three-reactant thermal ALD of ruthenium on the Ru(0001) facet, with a Ru(CH2CHCHCH2)(CO)3 dose, then an O2 dose, then a CH3OH dose (doses: 10 Pa for 2 s then 100 Pa for 10 s then 100 Pa for 10 s, with 5 s purges) was studied in a mean-field microkinetic model on RPBE//rev-vdW-DF2 (worse than guessing on published processes) (remark: this model missed its lab check; the precursor already loosens a ligand as it lands; the model has no sink for the precursor's carbon, so any that stays limits growth; no growth of Ru, with solid C favoured; that may be false, as this functional puts deposition too far uphill), where its net number of Ru atoms deposited per unit area per cycle at 100 °C equals 0.00 atoms/nm².